With r2SCAN, we obtain for Cr on the Mn site in MnBiVO5 (space group P1, no. 1) (substituted fraction x = 1/4) (remark: doubtful: the cell isn't fully relaxed) a substitutional energy of 0.27 eV.